Computed values

With PBEsol+DMFT, we obtain for Ni2SSe2 [R-3m, No. 166] a highest long-lived on-site d-electron moment in the paramagnetic (PM) phase of 0.117 μB, a max. instantaneous d moment of 1.043 μB and a m*/m_band of 1.252.
Calculations on ZrCo3Al2 [P4/mmm, No. 123] with HSE06 hybrid DFT yield a calculated band gap E_g of 0.00 eV.
With DFT-LDA, we obtain for Pb3HgTe4 [P4/mmm, No. 123] (at 8 GPa) (remark: doubtful) a n at 589 nm of 4.022.
Calculations on InSnO3 [P-31m, No. 162] (biaxial ε_∥ = -1.6%, (0001) plane) with r2SCAN meta-GGA yield a unit cell dimension a of 5.402 angstrom, a c of 6.698 angstrom, a mass density of 5.523 g/cm3, an average nearest-neighbor distance ⟨d_NN⟩ of 2.012 angstrom, a min. O–1NN distance of 1.977 angstrom and a longest O bond length in the first coordination shell of 2.153 angstrom.